DFT results

When Mg substituting for Cu in Cu2GaAlO4 (P-3m1) (12.5% Mg) is calculated with r2SCAN, the lattice parameter a is 2.913 Å, the c lattice constant is 11.48 Å, the average distance from the dopant site to its 2 nearest neighbors is 1.935 Å and the relative change in mean atomic volume is 1.099 %. When In4N3P (P3m1) is calculated with r2SCAN, the lattice parameter a is 3.676 Å and the c lattice constant is 12.16 Å.